How well do first-principles methods describe GdNi2Ge2 (I4/mmm)?

Lattice constant a
- calculated, PBEsol: 4.032 Å
- calculated, PBE: 4.098 Å
- measured: 4.063 Å (CeAl2Ga2 type)

Lattice constant c
- calculated, PBEsol: 9.718 Å
- calculated, PBE: 9.839 Å
- measured: 9.783 Å (CeAl2Ga2 type)